First-principles data

A gallium–zinc defect pair (Ga(Al)–Zn(Al)) in w-aluminum nitride (charge 0, spin 1/2, about Cs symmetry, nucleus: Zn with 4 N at 1.96 to 2.21 Å, part of the defect, 2.21 Å from the atom with the most spin) was studied in PBEsol on HSE06 geometries, where its zinc-67 nuclear quadrupole coupling constant (NQCC) equals 47.4 MHz and its ∫(ρ↑ − ρ↓) dV over the atom's Voronoi cell equals 0.060 electrons.
Within PBEsol on HSE06 geometries, Os on Zn's site in wurtzite ZnO [P63mc] (charge +1, spin 3/2, about Cs symmetry, nucleus: Zn with 4 O at 1.95 to 1.97 Å, 3.53 Å from the atom with the most spin, mean of 2 alike) (remark: the ground state is unsure) is found to have a zinc-67 nuclear quadrupole coupling constant (NQCC) of -2.63 MHz and a ∫(ρ↑ − ρ↓) dV over the atom's Voronoi cell of 0.013 electrons.